When Tc incorporated on the Al sublattice (Tc(Al)) in corundum (Al2O3) (charge +1, spin 3/2, about C3 symmetry, nucleus: Al with 6 O at 1.82 to 2.01 Å, 2.86 Å from the atom with the most spin, mean of 3 alike) is calculated with DD-PBE0 on HSE06 geometries (remark: the isotropic part lacks core polarization), the isotropic ²⁷Al HFCC is 4.89 MHz and the ²⁷Al dipolar hyperfine coupling b (A_∥ = a_iso + 2b) is 0.85 MHz.
When Zr on Al's site next to a vacancy of N in wurtzite AlN [P63mc] (charge +1, spin 1/2, about Cs symmetry, nucleus: Al with 4 N at 1.88 to 1.96 Å, 4.75 Å from the atom with the most spin) is calculated with DD-PBE0 on HSE06 geometries (remark: the isotropic part lacks core polarization), the isotropic ²⁷Al HFCC is 7.35 MHz and the ²⁷Al dipolar hyperfine coupling b (A_∥ = a_iso + 2b) is 0.95 MHz.